First-principles data

compound, space group, case, method, electron affinity χ [eV]
NaLi2LaP2(11-20) slab, "P-3m1, trigonal", 4.3 Å thick, r2SCAN meta-GGA, 2.19
InAl2P2As(10-10) slab, "P6_3mc, hexagonal", 6.9 Å thick, MGGAC, 3.85